{"compound": "Ga4AlP2Bi2Sb", "space_group": "Cm", "method": "DFT-r2SCAN", "mean distance from Sb to its 4 nearest neighbours [Å]": 2.634, "mean distance from Bi to its 4 nearest neighbours [Å]": 2.695}
{"compound": "Zn2GeSiSb3As", "space_group": "P1", "method": "DFT-r2SCAN", "mean distance from Sb to its 4 nearest neighbours [Å]": 2.623}
{"compound": "InGa4SbP4", "space_group": "Cm", "method": "DFT-r2SCAN", "mean distance from Sb to its 4 nearest neighbours [Å]": 2.603, "mean distance from P to its 4 nearest neighbours [Å]": 2.425}
{"compound": "Bi3SbO8", "space_group": "P-1", "method": "DFT-r2SCAN", "mean distance from Sb to its 4 nearest neighbours [Å]": 1.989}
{"compound": "GaIn3Sb2As2", "space_group": "Cm", "method": "DFT-r2SCAN", "mean distance from Sb to its 4 nearest neighbours [Å]": 2.788}
{"compound": "InSb2AlP3As", "space_group": "Amm2", "method": "DFT-PBEsol", "mean distance from Sb to its 4 nearest neighbours [Å]": 2.716}
{"compound": "In3AlN2Sb2", "space_group": "Cm", "method": "DFT-PBEsol", "mean distance from Sb to its 4 nearest neighbours [Å]": 2.774}
{"compound": "Al3GaSbAs3", "space_group": "Pmm2", "method": "DFT-r2SCAN", "mean distance from Sb to its 4 nearest neighbours [Å]": 2.618}